DFT results

Compound & Space group & Case & Method & A$_{iso}$(¹³C) [MHz] & Dipolar ¹³C hyperfine coupling constant T (A∥ = a$_{iso}$ + 2T) [MHz] & Spin density integrated over the atom's Voronoi cell [electrons] & Integrated s spin density inside the atomic PAW sphere [electrons] & N$_p$↑ − N$_p$↓ in the atom's PAW sphere [electrons] \\
\hline
4H-SiC & P6$_3$mc & aluminum–magnesium complex ($\mathrm{Al_{Si}}$–$\mathrm{Mg_{Si}}$), 4H polytype, charge 0, spin 3/2, on the hexagonal site of Si and the quasi-cubic site of Si, about Cs symmetry, nucleus: C with 3 Si at 1.86 to 1.87 Å and 1 Mg at 2.12 Å, 3.53 Å from the atom with the most spin & HSE06 & 13.3 & 15.1 & 0.487 & 0.015 & 0.267 \\
C & Fd-3m & N on C's site next to O on C's site, charge 0, spin 1/2, about Cs symmetry, nucleus: C with 4 C at 1.53 to 1.55 Å, 2.33 Å from the atom with the most spin, mean of 2 alike & HSE06 & 46.1 & 4.31 & 0.039 & 0.007 & 0.020 \\